First-principles data

Within GGA-PBEsol, RbMnSb in P4/nmm (+3% biaxial strain in the (001) plane, other dimensions held) is found to have an average nearest-neighbor distance ⟨d_NN⟩ of 3.047 Å, a shortest bond length from Sb to its first coordination sphere of 2.754 Å and a longest Sb–X distance (X = first-shell neighbor) of 2.754 Å.
Bi2PbPt4Sb in Pmm2, #25 was studied in GGA-PBE, where its a equals 4.365 Å, its b-axis length equals 5.567 Å, its c lattice constant equals 7.573 Å, its D_calc equals 13.78 g/cm^3, its average nearest-neighbor distance ⟨d_NN⟩ equals 2.812 Å and its shortest bond length from Pb to its first coordination sphere equals 2.916 Å.